Calculated properties

[DD-PBE0] diffusion of the interstitial H along the Σ5 (310)[001] symmetric tilt grain boundary in diamond-cubic Si, charge 0 (remark: not checked against measurements; its electronic state is unsure): segregation energy with respect to the identical defect in bulk silicon (negative = favourable) = -0.47 eV